DFT results

[HSE06] orthorhombic Cu3Ba2P in Pmm2: near-Fermi-level density of states (DOS, window half-width ≈ 0.2 eV) = 0.363 states/eV per atom
[PBEsol] rhombohedral Au3Pt2 in R-3m, under biaxial strain of +2% in the (0001) plane, other dimensions fixed: near-Fermi-level density of states (DOS, window half-width ≈ 0.2 eV) = 0.486 states/eV per atom, total energy per atom referenced to zero strain = 18.44 meV/atom, half-trace of the in-plane stress tensor (compression negative) = 8.469 GPa
[HSE06] tetragonal Fe3MoSi2 in P4/mmm: near-Fermi-level density of states (DOS, window half-width ≈ 0.2 eV) = 0.267 states/eV per atom
[SOGGA11] cubic SnRu2Hf in Fm-3m, with the lattice vectors of TiRu2Sn: near-Fermi-level density of states (DOS, window half-width ≈ 0.2 eV) = 0.104 states/eV per atom